{"formula": "Eu3InO6", "sg": "Cmc2_1", "xc": "DFT-r2SCAN", "In-site Vzz [×10²¹ V/m²]": -13.0, "asymmetry parameter η of the In EFG tensor": 0.39, "In NQCC (absolute value) [MHz]": 243, "max. NQR freq. (In) [MHz]": 40.0}
{"formula": "ScCo2B2", "sg": "I4/mmm", "xc": "DFT-r2SCAN", "Sc-site Vzz [×10²¹ V/m²]": -4.27, "asymmetry parameter η of the Sc EFG tensor": 0.00, "Sc NQCC (absolute value) [MHz]": 22.7, "max. NQR freq. (Sc) [MHz]": 4.87, "Co-site Vzz [×10²¹ V/m²]": 2.21, "asymmetry parameter η of the Co EFG tensor": 0.00}
{"formula": "Ag5Ca3", "sg": "P-62m", "xc": "DFT-r2SCAN", "Ca-site Vzz [×10²¹ V/m²]": 1.40, "asymmetry parameter η of the Ca EFG tensor": 0.62, "Ca NQCC (absolute value) [MHz]": 1.38, "max. NQR freq. (Ca) [MHz]": 0.283}
{"formula": "AsRh5Zr2", "sg": "Pbam", "xc": "DFT-r2SCAN", "Zr-site Vzz [×10²¹ V/m²]": -3.23, "asymmetry parameter η of the Zr EFG tensor": 0.25, "Zr NQCC (absolute value) [MHz]": 13.8, "max. NQR freq. (Zr) [MHz]": 4.08, "As-site Vzz [×10²¹ V/m²]": 8.07, "asymmetry parameter η of the As EFG tensor": 0.66}